{"compound": "N solute at the Σ5 (310)[001] STGB in bcc W", "system": "solute coverage 1.26 atoms/nm²", "method": "r2SCAN", "remark": "this method missed its lab check", "E_seg at the most stable site (reference: most stable site in bulk W, negative = bound) [eV]": -2.39}
{"compound": "Si diffusion along the coincidence-site-lattice interface between W(110) and N-terminated TiN(111)", "system": "near-coincidence 14:13 cell, rotated through 0.8°, TiN layer under 0.8% and -2.2% in-plane strain", "method": "r2SCAN", "remark": "this method missed its lab check; an idealized interface", "energy of the segregated solute minus that at its most stable site in bulk W [eV]": -0.44}